Calculations on a neutral Si vacancy in W2Si (space group I4/mcm) (24-atom cell) with HSE06 hybrid DFT yield a DOS within ~0.4 eV of EF of 0.440 states/eV per atom. Calculations on a Gd substitutional on Y in LaYP2 (space group P4/mmm) (1 in 8) with DFT (PBEsol) yield a DOS within ~0.4 eV of EF of 0.159 states/eV per atom, a spin polarization P close to the Fermi level of 0.71 %, a total magnetic moment per cell of 6.954 μ_B and a max. atomic spin moment ms of 6.970 μ_B. Calculations on a Ge substitutional on In (10-fold site) in NiIn5 (space group I4/mcm) (1 in 20) with DFT (PBEsol) (remark: doubtful) yield a DOS within ~0.4 eV of EF of 0.342 states/eV per atom. Calculations on an Ag substitutional on Zn in LaPt2Zn2 (space group P2/m) (1 in 12) with AM05 yield a DOS within ~0.4 eV of EF of 0.471 states/eV per atom.